Computed values

| formula | symmetry | case | method | remark | calculated energy gap [eV] | lab value |
|---|---|---|---|---|---|---|
| Ge2As2Te5 | P-3m1 | biaxial ε∥ = +1.6%, (0001) plane | HSE06@PBE | doubtful: the k-points may have missed a band edge, or a crossing of bands | 0.4 | - |
| C | Fd-3m | - | HSEsol | - | 5.2 | band gap = 5.5 eV (diamond, 298 K) |
| HfAl2SrO6 | R32 | in the BaAl2HfO6 lattice | LDA | - | 3.6 | - |
| AgLaOS | P3m1 | - | r²SCAN | - | 0.3 | - |